Computed values

compound, space group, functional, remark, electronic density of states near the Fermi level (within about 0.2 eV) [states/eV per atom]
Ca2Li4Zn3Ga, P-4m2, DFT-LDA, doubtful, 0.526